Calculated properties

Compound; Case; Method; Remark; Result
2H-WSe2:Te (P63/mmc, 6.25% Se-site substitution, [Te] = 2.0×10²¹ cm⁻³); bulk layered structure, periodically repeated neutral impurities, r2SCAN+rVV10 lattice of the pure host, spin-orbit coupling not included; HSE06 on r²SCAN+rVV10 geometries; not checked against measurements; "ΔEC on doping, lowest sublevel of the split edge -0.056 eV; CB-edge spectral weight in the lowest split level 82 %; shift of the second-lowest split CBM level upon doping 0.022 eV; spectral weight carried by the second-lowest level arising from the conduction-band-edge splitting 10 %"
lead-doped 4H-SiC (P6_3mc) containing 1.3×10²¹ cm⁻³ of substitutional Pb_C (2.78% of that sublattice); neutral dopant in a periodic supercell, hexagonal site with 4 Si neighbors, undoped r2SCAN lattice parameters, 3m site symmetry, without SOC; HSE06 on r²SCAN geometries; "not checked against measurements; another form is close in energy, and other methods may prefer it"; "ΔEC on doping, lowest sublevel of the split edge -0.091 eV; CB-edge spectral weight in the lowest split level 76 %; shift of the second-lowest split CBM level upon doping 0.079 eV; spectral weight carried by the second-lowest level arising from the conduction-band-edge splitting 14 %"
GaSb (F-43m) with C on 6.25% of the Sb sites (1.1×10²¹ cm⁻³); periodic array of neutral dopants, at the undoped r2SCAN+rVV10 lattice, no spin-orbit coupling; LAK on r²SCAN geometries; not checked against measurements; "ΔEC on doping, lowest sublevel of the split edge -0.465 eV; CB-edge spectral weight in the lowest split level 79 %; shift of the second-lowest split CBM level upon doping 1.408 eV; spectral weight carried by the second-lowest level arising from the conduction-band-edge splitting 11 %"
2H-MoSe2 (P63/mmc) with a substitutional Ru_Mo density of 6.7×10²⁰ cm⁻³ (4.17% of the Mo sublattice); bulk layered crystal, periodic neutral dopants, undoped r2SCAN+rVV10 lattice, site symmetry mm2, no SOC; HSE06 on r²SCAN+rVV10 geometries; "not checked against measurements; another form is close in energy, and other methods may prefer it; the conduction band edge is ill-defined"; "ΔEC on doping, lowest sublevel of the split edge -0.189 eV; CB-edge spectral weight in the lowest split level 18 %; shift of the second-lowest split CBM level upon doping -0.078 eV; spectral weight carried by the second-lowest level arising from the conduction-band-edge splitting 20 %; energy shift upon doping of the third-lowest level of the split conduction band minimum 0.008 eV; weight of the third-lowest level split from the CBM 40 %"
sulfur-doped 4H-SiC (P6_3mc) containing 3.0×10²¹ cm⁻³ of substitutional S_Si (6.25% of that sublattice); ordered neutral k-site dopants, 4 C neighbors, undoped-host lattice (r2SCAN), site sym. m, w/o SOC; TASK on r²SCAN geometries; not checked against measurements; "ΔEC on doping, lowest sublevel of the split edge -0.304 eV; CB-edge spectral weight in the lowest split level 24 %; shift of the second-lowest split CBM level upon doping -0.111 eV; spectral weight carried by the second-lowest level arising from the conduction-band-edge splitting 21 %; energy shift upon doping of the third-lowest level of the split conduction band minimum -0.061 eV; weight of the third-lowest level split from the CBM 25 %"
diamond (Fd-3m structure) in which arsenic substitutes for 1.56% of the carbon atoms (2.8×10²¹ impurities per cubic centimeter); neutral dopants arranged periodically, fixed undoped r2SCAN cell, without spin-orbit interaction; LAK on r²SCAN geometries; not checked against measurements; "ΔEC on doping, lowest sublevel of the split edge -0.331 eV; CB-edge spectral weight in the lowest split level 51 %; shift of the second-lowest split CBM level upon doping -0.100 eV; spectral weight carried by the second-lowest level arising from the conduction-band-edge splitting 47 %"
AlN (P63mc) with Se on 1.39% of the N sites (6.7×10²⁰ cm⁻³); periodic array of neutral dopants, at the undoped r2SCAN lattice, site symmetry m, no spin-orbit coupling; LAK on r²SCAN geometries; not checked against measurements; "doping-induced shift of the lowest majority-spin CBM sublevel -1.437 eV; spectral weight of the lowest CBM-derived majority-spin level 9 %; energy change from undoped to doped crystal for the second-lowest majority-spin sublevel of the conduction band minimum 0.079 eV; spectral weight of the second-lowest level into which the conduction band edge splits, majority spin 86 %"
F-43m InSb containing 4.5×10²⁰ cm⁻³ of C_Sb defects (3.12% of Sb sites); regular array of uncharged dopant atoms, r2SCAN+rVV10-optimized cell of the undoped host, spin-orbit effects omitted; LAK on r²SCAN geometries; not checked against measurements; "ΔEC on doping, lowest sublevel of the split edge -0.230 eV; CB-edge spectral weight in the lowest split level 82 %; shift of the second-lowest split CBM level upon doping 0.510 eV; spectral weight carried by the second-lowest level arising from the conduction-band-edge splitting 13 %"